First-principles data

We ran r2SCAN+rVV10 on SiH2S (Amm2) and found that its ΔHf is -0.29 eV atom⁻¹.
We ran DFT (r2SCAN) on CsScZr2N4 (R-3m) and found that its ΔHf is -1.60 eV atom⁻¹.
When Li2SiTeSe2 (Cmc21) is calculated with hybrid DFT (HSE06), the computed electronic band gap is 2.84 eV.
When a (111)-oriented AgCu2NbTe4 surface (P-42m) is calculated with r2SCAN+rVV10 (remark: may be polar), the E_surf is 0.68 J m⁻².